Computed values

r2SCAN predicts that V_Si near the polar-face nitrided SiO2–4H-SiC interface (3.8 Å into the 4H-SiC from interface 2, the C face, (000-1), of 4H-SiC against nitrided SiO2, at a site bonded to 4 C) (remark: one site in one model; the defect moves or rebonds away from this site; its rebonding leaves an atom further out short of a bond; the same calculation in HSE06 missed its lab check) has a U_eff (q = +1) of 0.92 eV and a U_eff (q = 0) of -0.63 eV. HISS gives Zr_Al near the a-ZrO2/a-Al2O3 interface (2.0 Å into the amorphous Al2O3 from interface 1, at a site bonded to 5 O, Fermi level at the VBM of amorphous ZrO2, against hcp Zr and fcc Al) (remark: one site in one model; a hybrid's energy for a metal is a doubtful reference; not checked against measurements) a formation energy, charge state +1 of -4.91 eV. r2SCAN predicts that rock salt ZnO with Li on 16.7% of the cation sites and In on 16.7% of the cation sites (stress-free, one quasi-random Zn32Li8In8O48 cell) (remark: the same calculation in HSE06 missed its lab check) has a calculated band-gap energy (counting any defect levels) of 1.59 eV. optB86b-vdW on r²SCAN geometries gives Na_Si in RhSi (space group Pnma, no. 62) (chemical-potential range limited by precipitation of the pure elements or by vacancies forming spontaneously, without other compounds as competing phases) (remark: not checked against measurements) a solution energy of Na under Rh-rich conditions, relative to bulk Na of 1.65 eV and a solution energy of Na under Si-rich conditions, relative to bulk Na of 3.22 eV. r2SCAN predicts that an O atom (bonded to 1 In and 3 Zn; 3.34 Å from the defect) at an O vacancy (charge 0; the missing O was bonded to 1 In and 3 Zn; nearest metals Zn at 1.5 Å, Zn at 1.7 Å, Zn at 1.8 Å, In at 2.8 Å and In at 2.9 Å) in indium zinc oxide (amorphous, 1 In per 2 Zn) (remark: such values missed their lab check; a learned potential made the glass) has a ¹⁷O quadrupolar coupling constant C_Q of -2.14 MHz and an EFG tensor asymmetry of 0.48. PBEsol gives randomly placed Al vacancies in RuAl (space group Pm-3m) (6.1 per 100 lattice sites, or 12% of the Al sites, begun with parallel moments) (remark: relaxed without spin) a root mean square deviation (RMSD) of atomic positions from the lattice sites of 0.14 Å and a maximum principal strain across cells, referenced to the volume-matched perfect crystal, with an uncertainty of up to 2 percentage points of 0.5 %. DD-PBE0 on HSE06 geometries predicts that the Si_Hf–Sr_Hf pair in m-HfO2 (charge -1, spin 1/2, about C1 symmetry, nucleus: Hf with 7 O at 1.99 to 2.27 Å, 2.16 Å from the atom with the most spin) (remark: this charge is never the stable one) has a Voronoi atomic spin population ρ of -0.013 electrons. HSE06 gives Cu_Ge in cristobalite-like GeSe2 (space group I-42d, no. 122) (remark: a charge may not be stable; a further charge may be stable; this method missed its lab check) a maximum stable charge state of 3 e and a lower end of the stable charge-state range of -3 e. r²SCAN+rVV10 gives acetylacetone (enol) adsorbed on β-Si3N4(0001) with 6.0 Si-H and 6.0 NH per nm² (associative (non-dissociative) adsorption at 0.67 nm⁻²) a Q_Bader(adsorbate), net of -0.01 e and a change in vacuum level on adsorption of -0.39 eV. binary-encounter-Bethe (BEB) theory on Hartree-Fock orbitals with an ωB97M-V threshold predicts that gaseous VEtCl3 (name: trichloro(ethyl)vanadium) (remark: not checked against measurements; its ionization threshold is unsure) has a total ionization cross section at an incident electron energy of 10 eV of 0.0736 Å², a total ionization cross section at an incident electron energy of 12 eV of 0.220 Å² and a total ionization cross section at an incident electron energy of 15 eV of 1.72 Å². ωB97X-D3(BJ) predicts that the homogeneous gas-phase protolytic reaction between SiF2(NH2)2 and NH3 producing SiF(NH2)3 and HF has a length of the new silicon–nitrogen bond in the first reaction product of 1.71 Å, a Mayer bond order of the new Si-N bond in the first product of 1.20, a Hirshfeld charge of Si in the first product of 0.50 e, a length of the newly formed H–F bond in the second product of 0.93 Å and a H-F Mayer BO (bond formed, product 2) of 0.97. detailed balance with unit sticking on optB88-vdW//rev-vdW-DF2 predicts that cyclo[CH2CH2CH2CH2CH2] adsorbed on Al/Cu-terminated θ-CuAl2(101) (remark: the same calculation in rev-vdW-DF2 missed its lab check on binding energies) has a log10 of the thermal desorption rate constant k_des in s⁻¹ at 200 °C of 11.0, a log10 of the thermal desorption rate constant k_des in s⁻¹ at 300 °C of 11.7 and a log10 of the thermal desorption rate constant k_des in s⁻¹ at 400 °C of 12.2. r²SCAN+rVV10 predicts that a surface O atom (bonded to Si; accepting an H bond from N, accepting an H bond from O; 0.4 Å below the adsorbate-free surface's top heavy atom) beside reacted HNMe2 (turned into C2H8N (with H from the slab, with no bond to the surface)) on α-quartz SiO2(10-10) (vicinal silanol density 7.6 nm⁻²) (coverage = 0.76/nm2) (remark: other products may be lower) has a length of the O–Si bond of 1.58 Å, a H···acceptor distance of the hydrogen bond accepted from O of 1.49 Å and a H···acceptor distance of the hydrogen bond accepted from N of 1.36 Å. RPBE//r²SCAN+rVV10 gives the etch step *ZnBr + *O + HBr(g) → *ZnBr-Br + *O-H, where Br is shared with Zn (HBr splitting its H-Br bond; once the site has reacted with 1 HBr) on bare wurtzite ZnO(10-10) (1.34 nm² cell) (remark: not checked against measurements) a product energy minus the sum of the isolated reactant energies of -1.59 eV. PBEsol ΔSCF on r²SCAN geometries gives the Ca_Al–Vac_O pair in corundum (Al2O3) (charge -1, atom: O with 3 Al at 1.79 to 1.91 Å and 1 Ca at 2.10 Å, 2.1 Å from the defect) (remark: such values missed their lab check) a binding-energy shift of the O 1s photoemission peak from its position in the defect-free material of -1.07 eV. ωB97M-V/SMD//B3LYP-D4 gives the first transition state in the aqueous cleavage of the Si-H bond of SiH(GeH3)2-H (a cluster model of SiGe) by HF2⁻ with NH4⁺ (3 further explicit waters, etchant at 1 mol/L, its parts already together, associative path; at this point: Si-F forms and 2 H transfers) a Wiberg bond order between the central Si and the leaving H of 0.93, an IAO net charge q(Si) of the central atom of 0.47 e, an intrinsic atomic orbital (IAO) charge of the departing hydrogen of -0.15 e and a Wiberg bond index (WBI) for the incipient Si–F bond of 0.18.